{"compound": "rhombohedral Li2 Si1", "space_group": "R3̄m, No. 166", "method": "r²SCAN", "ε2^inter(3 eV)": 6.2, "ε2^inter(5 eV)": 9.9}
{"compound": "monoclinic Ba2 Ga2 Rh1", "space_group": "C2/m, No. 12", "method": "r²SCAN", "ε2^inter(3 eV)": 7.9, "ε2^inter(5 eV)": 3.7}
{"compound": "trigonal Ni1 Sr2 Zn6", "space_group": "P3̄m1, No. 164", "method": "r²SCAN", "ε2^inter(3 eV)": 8.1, "ε2^inter(5 eV)": 3.7}
{"compound": "orthorhombic Au5 Zn4", "space_group": "Immm, No. 71", "method": "r²SCAN", "ε2^inter(3 eV)": 7.6, "ε2^inter(5 eV)": 4.5}
{"compound": "YNi2Al3", "space_group": "P6/mmm", "method": "r²SCAN", "ε2^inter(3 eV)": 12, "ε2^inter(5 eV)": 8.1}
{"compound": "Ag6ZnGa2", "space_group": "C2/m", "method": "r²SCAN", "ε2^inter(0.5 eV)": 126, "ε2^inter(0.75 eV)": 69, "ε2^inter(1 eV)": 41, "ε2^inter(1.25 eV)": 29, "ε2^inter(1.5 eV)": 20, "ε2^inter(2 eV)": 12}
{"compound": "tetragonal Ba1 Ir1 N1", "space_group": "P4₂/mmc, No. 131", "method": "r²SCAN", "ε2^inter(3 eV)": 7.6, "ε2^inter(5 eV)": 3.9}
{"compound": "monoclinic Hf5 Sc2 Zr4", "space_group": "C2/m, No. 12", "method": "r²SCAN", "ε2^inter(3 eV)": 13, "ε2^inter(5 eV)": 7.4}
{"compound": "orthorhombic In3 Ni2 Sr1", "space_group": "Cmcm, No. 63", "method": "r²SCAN", "ε2^inter(0.5 eV)": 71, "ε2^inter(0.75 eV)": 31, "ε2^inter(1 eV)": 19, "ε2^inter(1.25 eV)": 17, "ε2^inter(1.5 eV)": 18, "ε2^inter(2 eV)": 15}
{"compound": "orthorhombic Al5 Si1 Zr2", "space_group": "Pbam, No. 55", "method": "r²SCAN", "ε2^inter(0.5 eV)": 122, "ε2^inter(0.75 eV)": 73, "ε2^inter(1 eV)": 40, "ε2^inter(1.25 eV)": 25, "ε2^inter(1.5 eV)": 18, "ε2^inter(2 eV)": 13}
{"compound": "K8Au2OSe", "space_group": "Cmmm", "method": "r²SCAN", "ε2^inter(3 eV)": 3.0, "ε2^inter(5 eV)": 2.0}
{"compound": "Y2Ni4IrGe3", "space_group": "P-4m2", "method": "r²SCAN", "ε2^inter(3 eV)": 9.8, "ε2^inter(5 eV)": 7.8}
{"compound": "CaRu4Ge6", "space_group": "I-42m", "method": "r²SCAN", "ε2^inter(3 eV)": 18, "ε2^inter(5 eV)": 11}
{"compound": "monoclinic Ca1 Cu3 Si2", "space_group": "C2/m, No. 12", "method": "r²SCAN", "ε2^inter(0.5 eV)": 74, "ε2^inter(0.75 eV)": 36, "ε2^inter(1 eV)": 25, "ε2^inter(1.25 eV)": 23, "ε2^inter(1.5 eV)": 18, "ε2^inter(2 eV)": 9.8}
{"compound": "rhombohedral Ta12 W1", "space_group": "R3̄m, No. 166", "method": "r²SCAN", "ε2^inter(3 eV)": 18, "ε2^inter(5 eV)": 11}
{"compound": "trigonal B1 Ga6 Ni10", "space_group": "P3̄1m, No. 162", "method": "r²SCAN", "ε2^inter(3 eV)": 9.9, "ε2^inter(5 eV)": 10}
{"compound": "tetragonal Cr1 Ga1 Ni6", "space_group": "P4/mmm, No. 123", "method": "r²SCAN", "ε2^inter(3 eV)": 13, "ε2^inter(5 eV)": 5.6}
{"compound": "rhombohedral ordered Hf₀.₇₅Zr₀.₂₅Rh", "space_group": "R3̄m, No. 166", "method": "r²SCAN", "ε2^inter(0.5 eV)": 140, "ε2^inter(0.75 eV)": 70, "ε2^inter(1 eV)": 38, "ε2^inter(1.25 eV)": 27, "ε2^inter(1.5 eV)": 19, "ε2^inter(2 eV)": 14}
{"compound": "GaZr4N2S", "space_group": "P-6m2", "method": "r²SCAN", "ε2^inter(0.5 eV)": 69, "ε2^inter(0.75 eV)": 42, "ε2^inter(1 eV)": 35, "ε2^inter(1.25 eV)": 24, "ε2^inter(1.5 eV)": 22, "ε2^inter(2 eV)": 17}
{"compound": "orthorhombic Ba1 Pd1 Sr2", "space_group": "Cmcm, No. 63", "method": "r²SCAN+rVV10", "ε2^inter(3 eV)": 4.9, "ε2^inter(5 eV)": 2.4}
{"compound": "cubic Fe1 Hf1 Ir1 Sc1", "space_group": "F4̄3m, No. 216", "method": "r²SCAN", "ε2^inter(0.5 eV)": 41, "ε2^inter(0.75 eV)": 45, "ε2^inter(1 eV)": 32, "ε2^inter(1.25 eV)": 21, "ε2^inter(1.5 eV)": 18, "ε2^inter(2 eV)": 18}
{"compound": "LaCoAl5", "space_group": "P4/mmm", "method": "r²SCAN", "ε2^inter(3 eV)": 20, "ε2^inter(5 eV)": 7.2}
{"compound": "monoclinic Au1 Ni1 Sb4", "space_group": "P2₁/c, No. 14", "method": "r²SCAN", "ε2^inter(3 eV)": 18, "ε2^inter(5 eV)": 5.9}
{"compound": "tetragonal Cu1 Mg2 Pt1", "space_group": "I4̄m2, No. 119", "method": "r²SCAN", "ε2^inter(0.5 eV)": 21, "ε2^inter(0.75 eV)": 23, "ε2^inter(1 eV)": 14, "ε2^inter(1.25 eV)": 10, "ε2^inter(1.5 eV)": 21, "ε2^inter(2 eV)": 7.8}